Q: What does DFT-HSE06 give for InGa3P2Sb2 in Pm (remark: without LO-TO splitting)?
A: The top optical phonon is 338 cm⁻¹.